compound	space group	theory	result
TiTeS	P3m1	r2SCAN+rVV10	E_exfol 20.6 meV/Å^2
AsBe2P3Pb2	C2	r2SCAN meta-GGA	volume 21.5 Å³/atom